First-principles data

We ran MACE-MPA-0 (machine-learned potential) on δ-TiCu [P4/mmm] and found that its bulk modulus is 114 GPa.

We ran GGA-PBEsol on Cd2TiSnO6 [R3] and found that its bulk modulus is 153 GPa.

When cubic TaNbMo₂ [Fm3̄m] is calculated with GGA-PBEsol, the bulk modulus is 241 GPa.

When hexagonal NbMoAlC [P6̄m2] is calculated with SevenNet-0 (machine-learned potential), the bulk modulus is 161 GPa.

We ran GGA-PBEsol on monoclinic Na₃ScIn₂S₆ [C2/m] and found that its bulk modulus is 52 GPa.

When trigonal Ta₂VMoC₂ [P3m1] is calculated with MACE-MPA-0 (machine-learned potential), the bulk modulus is 283 GPa.

We ran GGA-PBEsol on rhombohedral AlBN₂ [R3m] ((0001)-plane biaxial strain: +1.5%) and found that its bulk modulus is 232 GPa.

When tetragonal TiSi₂C₃ [I4̄m2] ((001)-plane biaxial strain: +2%) is calculated with GGA-PBEsol, the bulk modulus is 183 GPa.

When hexagonal TaNbC₂ [P6̄m2] is calculated with GGA-PBEsol, the bulk modulus is 298 GPa.

We ran PET-MAD-S 1.6 (machine-learned potential) on Ti2VCN2 [P3m1] and found that its bulk modulus is 260 GPa.

When c-BN is calculated with DFT-LDA, the bulk modulus is 403 GPa. In the lab, it shows a bulk modulus of 370 GPa (cubic).

When monoclinic CdHg₃S₄ [Cm] is calculated with GGA-PBEsol, the bulk modulus is 60 GPa.